Simulation summary

formula; space group; theory; shear modulus [GPa]; Young's modulus [GPa]
Zr3As2; Pnma; r²SCAN; 67; 173
CrTaMo2O10; P4/n, #85; r2SCAN+U; 60; 132
Na2Si4O9; P-1, #2; r2SCAN+rVV10; 24; 58
NbNiPt2; I4/mmm; r2SCAN+rVV10; 119; 310
Y3SbO7; Cmcm, #63; r²SCAN; 96; 242
Mg2ZnO3; P-3m1, #164; r2SCAN+rVV10; 107; 269
In5Te4Se4; P2/m, #10; r2SCAN+rVV10; 12; 33
Tl2Cr3O12; C2/c, #15; r2SCAN+U; 24; 64